Computed values

* SiH3I(a) → SiH2I(a) + H(a) on Ti5Si3(0001)-Si/Ti: harmonic transition-state theory on rev-vdW-DF2 (remark: this method missed its lab check on barriers; the program warned about an electronic state; the barrier may be too low, as DFT didn't follow the whole path; it probably has a faster way to split) log10(k_rev/s⁻¹) at 300 °C, per site at unit coverages 0.8, reactive sticking coefficient at 300 °C (log10) 0.0
* bimolecular oxidative-addition reaction between CuCl(g) and CH4(g) producing CuH(CH3)Cl(g): ωB97X-D3(BJ) Δ‡S at 298 K and 1 bar (triplet path, vs. separated reactants) -81.4 J/(mol K), change in zero-point energy on going from the free reactants to the triplet transition state -17.6 kJ mol⁻¹
* hydroxylated hexagonal La2O3(0001), with 10.0 OH per nm², band of the bend of OH bonded to three La (mixed with the bend of OH bonded to two La; the 5th highest in wavenumber of 6 such; 6 modes per cell), 1.2 nm² cell: PBEsol (remark: such values missed their lab check in r2SCAN+rVV10; one of several forms of this termination) intensity-weighted mean harmonic frequency 535 cm^-1
* polar orthorhombic (Pca21) ZrO2 with Ge on 12.5% of the cation sites, with the dopants clustered on neighbouring sites, stress-free, Zr28Ge4O64 cell, single domain, axis 1 the long one and 3 along the polarization as counted from fluorite: r²SCAN+rVV10 (remark: not checked against measurements) clamped-film piezoelectric coefficient d33,f along c -5.28 pm/V
* N on O's site in amorphous In2O3, at an O site originally bonded to In at 2.07 Å, In at 2.08 Å, In at 2.14 Å: HSE06 (remark: a learned potential made the glass; not checked against measurements, and a related check on crystals missed; the RPA puts such levels lower in energy; one site in one model) charge-state transition level (+/-) under the CBM 0.21 eV
* gas-phase reaction Zr(N(CH3)2)4 + SiH(NH2)3 → ZrH(N(CH3)2)3 + Si(NH2)3(N(CH3)2), second reactant: a molecular model of a hydride on nitride; surface modeled: silicon nitride: ωB97M-V//ωB97X-D3(BJ) (remark: not checked against measurements) ΔH_rxn at 298 K 18.6 kJ mol⁻¹, Gibbs free energy of reaction at 100 °C and 1 bar 24.4 kJ mol⁻¹, Gibbs free energy of reaction at 200 °C and 1 bar 24.8 kJ mol⁻¹, Gibbs free energy of reaction at 300 °C and 1 bar 25.0 kJ mol⁻¹, Gibbs free energy of reaction at 400 °C and 1 bar 25.1 kJ mol⁻¹
* ceria (CeO2), Zn_i: DD-RSH-CAM (remark: r2SCAN misplaces the host's 4f levels; a lower state may be missing; this method missed its lab check) charge-state transition level (2+/+) referenced to the VBM 3.51 eV, charge-state transition level (2+/+) under the CBM 1.62 eV
* α-cristobalite SiO2 (101) with silanol number αOH = 4.9 nm⁻² (single silanols), O atom (in C3H11HfO3Si; bonded to Si and Hf) of the adsorbed product of the step Hf-O-H* + SiMe3(NMe2) → Hf-O-SiMe3* + HNMe2 (earlier: HfCl4 binds at O-H and loses Cl as HCl, then H2O replaces the grafted group's Cl with OH, releasing HCl (three times)), areal coverage of 0.61 per square nanometer: r²SCAN ΔSCF on r²SCAN+rVV10 geometries (remark: not checked against measurements; the product may have lower forms) EB(O 1s) − EB(O 1s of O bonded to 2 H in gas-phase H2O) -3.34 eV, initial-state contribution to the O 1s core-level shift relative to O bonded to 2 H in gas-phase H2O -0.26 eV, O 1s BE shift due to final-state effects, referenced to O with 2 bonded H neighbors in H2O vapor -3.08 eV
* amorphous InGaZnO4 (cooled at 270 K/ps), O atom (bonded to 2 Ga and 1 Zn; 3.29 Å from the defect) at an O vacancy (charge 0; the missing O was bonded to 1 In and 3 Zn; nearest metals In at 1.4 Å, Zn at 1.7 Å, Zn at 2.1 Å, Zn at 2.4 Å and Ga at 3.7 Å): r2SCAN (remark: not checked against measurements; a learned potential made the glass; with the core hole its sign may differ) initial-state O 1s binding energy relative to the average for oxygen in the defect-free film -0.18 eV, initial-state oxygen 1s core-electron binding energy minus that of the same atom without the defect 0.20 eV
* non-crystalline In–Ga–Zn oxide with [In]:[Ga]:[Zn] = 3:1:2, O atom (bonded to 3 In and 1 Zn; 3.53 Å from the defect) at an O vacancy (charge +2; the missing O was bonded to 2 In, 1 Ga and 1 Zn; nearest metals In at 2.1 Å, In at 2.3 Å, Ga at 2.4 Å, Zn at 2.9 Å and Ga at 3.3 Å): LAK on r²SCAN geometries (remark: such values missed their lab check; a learned potential made the glass; includes a lasting rearrangement of the glass) oxygen-17 quadrupolar coupling C_Q 2.37 MHz
* bare W(110), Si atom (in H7NSi3; bonded to 2 H and N, and to 2 W of the surface; Si-N 1.83 Å, Si-surface W 2.51 to 2.70 Å) of reacted trisilylamine (split into H8NSi3 (on W) and H (on W)), coverage 0.88 per nm²: r²SCAN+rVV10 (remark: other products may be lower) shortest Si-H bond distance 1.49 angstrom, maximum Si–H bond length 1.64 angstrom, vertical position with respect to the top non-H surface atom prior to adsorption 2.1 angstrom
* wurtzite Al0.67Sc0.33N with La on 16.7% of the cation sites, (0001) film at -2% biaxial strain, one quasi-random Al24Sc16La8N48 cell: PBEsol (remark: not checked against measurements) longitudinal sound velocity v33^D 7.24 km/s